Within r2SCAN+D3(BJ), hieratite (K2SiF6) (uniaxially strained by +1.6% along [001], zero transverse strain) (remark: doubtful) is found to have a directionally averaged hole effective mass (harmonic mean) of 6.697 m0.
Ga5P2As2Sb (Cm, No. 8) ((001) biaxial strain, ε∥ = -4.5%, ε⊥ = 0) was studied in PBEsol (remark: doubtful), where its directionally averaged hole effective mass (harmonic mean) equals 0.161 m0.
Within WC, 18R-ZnS (R3m, No. 160) (+1% uniaxial strain parallel to [0001]) is found to have a directionally averaged hole effective mass (harmonic mean) of 0.429 m0. In the lab, unstrained ZnS (phase not stated) shows a hole mass of 0.59 m_e.
PbTi2SiO8 (P3m1) (at 3 GPa) was studied in LDA (remark: doubtful), where its directionally averaged hole effective mass (harmonic mean) equals 1.895 m0.
YScAl2O6 (I-42m, No. 121) was studied in PBE, where its directionally averaged hole effective mass (harmonic mean) equals 1.064 m0.
Cu4In3GaO8 (P2/m, No. 10) (+3% uniaxial strain parallel to [100]) was studied in PBEsol (remark: doubtful), where its directionally averaged hole effective mass (harmonic mean) equals 2.675 m0.
Within WC, HfSiC2 (P3m1, No. 156) is found to have a directionally averaged hole effective mass (harmonic mean) of 0.778 m0.
CsCl-type RbCl was studied in GLLB-SC (remark: doubtful), where its directionally averaged hole effective mass (harmonic mean) equals 1.736 m0.
Within PBEsol, SrSb2O6 (P-31m, No. 162) (in the SrBi2O6 lattice) is found to have a directionally averaged hole effective mass (harmonic mean) of 3.720 m0.
ZrSnS3Se (P3m1, No. 156) ((0001) biaxial strain, ε = +1.5%) was studied in r2SCAN+rVV10, where its directionally averaged hole effective mass (harmonic mean) equals 0.356 m0.
Within PBEsol, TiWO5 (C2) (remark: doubtful) is found to have a directionally averaged hole effective mass (harmonic mean) of 3.015 m0.
Within r2SCAN+D3(BJ), Cd3Br4Cl2 (P-1) (remark: doubtful) is found to have a directionally averaged hole effective mass (harmonic mean) of 1.220 m0.
TiGeSi2N4O2 (P1, No. 1) was studied in GLLB-SC, where its directionally averaged hole effective mass (harmonic mean) equals 3.421 m0.
SnGeSi4 (Imm2, No. 44) was studied in PBE, where its directionally averaged hole effective mass (harmonic mean) equals 0.157 m0.
Within PBE, Cd7SSe2Te4 (Cm, No. 8) (remark: doubtful) is found to have a directionally averaged hole effective mass (harmonic mean) of 0.374 m0.
Within r²SCAN, HfZr2SiO8 (Amm2) (remark: doubtful) is found to have a directionally averaged hole effective mass (harmonic mean) of 2.418 m0.